DFT results

* thallium tellurite (Tl$_{2}$TeO$_{3}$) (P6$_{3}$, hexagonal): hybrid DFT (HSE06) ΔH$_{f}$ -0.8 eV atom⁻¹
* CaPdIn$_{2}$ (Cmcm, orthorhombic): DFT (r2SCAN) ΔH$_{f}$ -0.7 eV atom⁻¹
* Lu$_{2}$Fe$_{2}$Ga (Immm, orthorhombic): DFT (r2SCAN) ΔH$_{f}$ -0.2 eV atom⁻¹
* Zr$_{7}$O$_{9}$F$_{10}$ (Pbam, orthorhombic): r²SCAN+rVV10 ΔH$_{f}$ -3.8 eV atom⁻¹